Calculated properties

| compound | symmetry | case | theory | result |
|---|---|---|---|---|
| monoclinic AlScAg2S2Te2 | C2 | - | PET-MAD-S 1.6 (machine-learned potential) | enthalpy of formation -0.8 eV per atom |
| tetragonal NpAsS | P4/nmm | - | r²SCAN | average DOS within approximately ±0.2 eV of the Fermi level 0.498 states/eV per atom; near-E_F spin polarization 69.57 %; maximum local spin moment 3.556 μB |
| tetragonal Dy2S2Te | I4/mmm | at the lattice parameters of Ce2S2Te | r2SCAN-L | average DOS within approximately ±0.2 eV of the Fermi level 1.126 states/eV per atom; near-E_F spin polarization -62.60 %; maximum local spin moment 4.652 μB |
| orthorhombic InGd3Mg2 | Cmmm | - | PBEsol | cell volume per atom 27 Å³/atom |
| tetragonal AlCoFe2C | P4/mmm | external pressure of 6 GPa | HSE06 | theoretical electronic band gap 0.0 eV |
| cubic Co4IrZr | F-43m | - | HISS | average DOS within approximately ±0.2 eV of the Fermi level 0.554 states/eV per atom; near-E_F spin polarization -28.76 %; maximum local spin moment 1.964 μB |
| monoclinic SeOCl2 | P21/m | external pressure of 1 GPa | BLYP+D3 | theoretical electronic band gap 1.8 eV |
| monoclinic Sn6Ge7Pb3 | Pm | - | r²SCAN | enthalpy of formation 0.2 eV per atom |